The neutral Vac_Sb defect in AsBGaSb (R3m, no. 160) (28-atom cell, from the pure elements) was studied in PBE (remark: doubtful: it includes the strain energy of another functional's geometry), where its formation energy E_f equals 3.64 eV. Within LDA, the neutral P_I defect in CdHgIP (Pmm2, no. 25) (32-atom cell, from the pure elements) (remark: doubtful: it includes the strain energy of another functional's geometry) is found to have a formation energy E_f of 3.30 eV. Within SevenNet-l3i5 (machine-learned potential), the neutral Vac_O defect (next to 4 Mg and 2 Zn) in MgO2Zn (C2/m, no. 12) (24-atom cell, from the pure elements) is found to have a formation energy E_f of 5.57 eV. The neutral Vac_Li defect (8-fold site) in GaLi2 (Cmcm, no. 63) (36-atom cell, Ga-rich) was studied in PBEsol, where its formation energy E_f equals 0.30 eV. The neutral Vac_N defect (site 2 of 2) in MoNTi (P31m, no. 157) (27-atom cell, from the pure elements) was studied in LDA (remark: doubtful: it includes the strain energy of another functional's geometry), where its formation energy E_f equals 4.96 eV. Within MACE-MPA-0 (machine-learned potential), the neutral Vac_Ge defect (site 4 of 4) in Ge2Si3 (Imm2, no. 44) (30-atom cell, Ge-rich) is found to have a formation energy E_f of 2.30 eV. Within PBE+D3(BJ), the neutral S_Pt defect (site 1 of 3) in Pt3SSe5 (P3m1, no. 156) (36-atom cell, from the pure elements) is found to have a formation energy E_f of 1.95 eV. Within LAK, the neutral W_Ta defect in O4TaW (Cmmm, no. 65) (24-atom cell, from the pure elements) (remark: doubtful: it includes the strain energy of another functional's geometry) is found to have a formation energy E_f of 1.20 eV. Within r2SCAN, the neutral Vac_Ta defect (site 1 of 2) in C3Ta2Zr (Pmmn, no. 59) (24-atom cell, from the pure elements) (remark: doubtful: it includes the strain energy of another functional's geometry) is found to have a formation energy E_f of 5.68 eV. Within PET-OMAD-S (machine-learned potential), the neutral Vac_Zn defect (next to 3 S and 1 Se) in Cd2S3SeZn2 (P3m1, no. 156) (32-atom cell, from the pure elements) is found to have a formation energy E_f of 3.25 eV. A neutral Si-on-Pt antisite in orthorhombic PtSi (Pnma) (32-atom cell, Pt-rich) was studied in PET-MAD-S 1.6 (machine-learned potential), where its formation energy E_f equals 4.26 eV. The neutral Vac_Sn defect in Au2Li4SiSn (R3m, no. 160) (32-atom cell, from the pure elements) was studied in PBEsol, where its formation energy E_f equals 1.34 eV. A neutral S vacancy (site 1 of 2) in Ge5S2Te3 (Cm) (30-atom cell, from the pure elements) was studied in PET-OMat-S (machine-learned potential), where its formation energy E_f equals 2.00 eV. Within r2SCAN, the neutral La_Ru defect in As2LaRu2 (I4/mmm, no. 139) (25-atom cell, from the pure elements) is found to have a formation energy E_f of 1.98 eV. Within PBE, the neutral Vac_Mo defect in a sheet of MoS2 (molybdenum disulfide) (under -2.4% of biaxial strain in its plane, 36-atom cell, S-rich) is found to have a formation energy E_f of 4.55 eV. A neutral Hg interstitial in Cd2HgS3 (I-4m2) (under +1% of biaxial strain in the (001) plane, 30-atom cell, from the pure elements) was studied in r2SCAN (remark: doubtful: it includes the strain energy of another functional's geometry), where its formation energy E_f equals 2.45 eV. The neutral Mg_Y defect in Mg2Y Laves phase (36-atom cell, Y-rich) was studied in PBEsol, where its formation energy E_f equals 0.26 eV. The neutral Vac_S defect in a sheet of TaS2 (tantalum disulfide) (36-atom cell, Ta-rich) was studied in PBEsol (remark: doubtful), where its formation energy E_f equals 0.66 eV. The neutral Vac_N defect (next to 3 Ga and 1 In) in GaInN2 (P3m1, no. 156) (36-atom cell, from the pure elements) was studied in PBEsol, where its formation energy E_f equals 2.63 eV. Within PBE, the neutral O_i defect in K2NiF4-type MnO4Sr2 (28-atom cell, from the pure elements) (remark: doubtful: it includes the strain energy of another functional's geometry) is found to have a formation energy E_f of 1.49 eV. Within PBE, a neutral Ge-on-Si antisite (next to 1 Ge and 3 Sn) in Si3Ge2Sn (P3m1) (24-atom cell, from the pure elements) (remark: doubtful: it includes the strain energy of another functional's geometry) is found to have a formation energy E_f of -0.04 eV. The neutral Li_i defect in NbP (niobium phosphide) (I41md, no. 109) (36-atom cell, P-rich) was studied in PBEsol (remark: doubtful), where its formation energy E_f equals 0.92 eV. Within SevenNet-l3i5 (machine-learned potential), the neutral Vac_Si defect in alpha-cristobalite silica (24-atom cell, O-rich) is found to have a formation energy E_f of 7.44 eV. The neutral Vac_N defect (next to 2 Nb and 4 Ta) in N2NbTa (Pmma, no. 51) (32-atom cell, from the pure elements) was studied in PBE, where its formation energy E_f equals 2.64 eV.